First-principles data

HSE06 run on TaAlB (Cmcm), (001) surface, 7.7 Å film finished: WF = 4.10 eV
PBEsol run on RhPt₃Pd₃ (R3̄, No. 148), neutral rhodium vacancy, supercell size: 28 atoms, reference: pure elements finished: formation enthalpy = 1.04 eV
PBEsol run on YSc2Zn (P4mm), neutral Zn vacancy, 32-atom cell, from the pure elements finished: formation enthalpy = 1.42 eV
PBEsol run on HfZrTi2Se8, Br substituting for Se (next to 2 Ti and 1 Zr) in a sheet, 1 in 32 finished: substitution energy E_sub = -0.69 eV
HSE06 run on CaCl2-type PtO₂, (001) surface, d_slab = 6.3 Å (remark: doubtful) finished: ionisation energy = 6.18 eV
r2SCAN run on ZrTa₂N (P4/nmm, No. 129), (100) surface, d_slab = 9.9 Å finished: surface energy = 2.63 J m-2
r2SCAN run on BaFeO₆I (P312, No. 149), neutral iodine self-interstitial, supercell size: 27 atoms, reference: pure elements (remark: not the ground state) finished: formation enthalpy = 3.20 eV
r2SCAN run on IrPdZnSn (I4̄m2, No. 119), neutral iridium vacancy, 32-atom supercell finished: average outward relaxation of the first-neighbor shell around the defect = -0.005 Å, max. displacement of host atoms = 0.090 Å